Crystal & Space group & System & Functional & Result \\
\hline
wurtzite aluminium arsenide & - & (10$\bar{1}$0)-oriented surface, 10.4 Å film & PET-OMAD-S (machine-learned potential) & surface energy 0.69 J/m² \\
monoclinic ordered In$_{0.5}$Ga$_{1.5}$NAs & Pm, #6 & - & GGA-PBE & volume 18.2 Å³ per atom \\